Calculated properties

Within PET-OMAD-S (machine-learned potential), SnPbGe₂ (space group Pmc2₁) (biaxially strained by -0.8% in the (001) plane) is found to have an average volume per atom of 29.8 Å³/atom.

Within r2SCAN, ordered Mg₀.₅Zn₀.₅Sr (space group P4/mmm) is found to have an E_form of -0.10 eV atom⁻¹.

Al5PAs4 (space group I-4m2) was studied in PET-OMAD-S (machine-learned potential) (remark: without LO-TO splitting), where its highest optical phonon frequency at Γ equals 429 1/cm.

wurtz-stannite Cu₂ZnSiS₄ (biaxially strained by -1.5% in the (001) plane) was studied in PBEsol, where its elastic strain energy equals 4.350 meV atom⁻¹ and its average in-plane normal stress (+ tensile, − compressive) equals -2.679 GPa.

Hf2AlN3 (space group Immm) was studied in HSE06, where its E_form equals -1.43 eV atom⁻¹.

Within PET-OMat-S (machine-learned potential), GaSi₃C₃N (space group Pm) is found to have an E_form of -0.34 eV atom⁻¹.

ZnSc2O (space group R3m) was studied in MACE-MPA-0 (machine-learned potential), where its single-crystal elastic constant C44 equals 45.92 GPa, its ν_H equals 0.281, its speed of sound (longitudinal, polycrystalline) equals 6.452 km/s, its polycrystalline transverse sound velocity equals 3.562 km/s and its elastic-constant Debye temperature T_D equals 472.9 K.

Within EAM (force field), Pt₂Ag₃Au₃ (space group Fmmm) is found to have an average volume per atom of 16.1 Å³/atom.